Computed values

B2Al3N3P2 in R3m; PBEsol; mean atomic volume: 11.2 Å3/atom
GeGaBiSe in P3m1; r2SCAN+D3(BJ) (remark: doubtful); orientationally averaged effective hole mass (harmonic average): 0.355 m_0
A15 Nb3Al, under 4.5 GPa; AM05; mean atomic volume: 16.5 Å3/atom
CF4 in Cmc21, under 3 GPa; HSE06+D3; CBM effective mass: 0.64 m_0
NiAu2CuSn4 in C2/m; r2SCAN; density of states N(E) averaged over approximately E_F ± 0.2 eV: 0.329 states/eV per atom
tetragonal SrHfO3 in I4/mcm, +1.5% uniaxial strain along [110]; LDA; CBM effective mass: 0.60 m_0
C5FeS5 in C2/c, under 4 GPa; rVV10 (remark: without LO-TO splitting); highest optical phonon frequency at Γ: 1380 cm-1
Sn2Pb2SeTe3 in P3m1, using the Sn2Hg2SeTe3 cell parameters; MVS; computed band gap E_g: 0.00 eV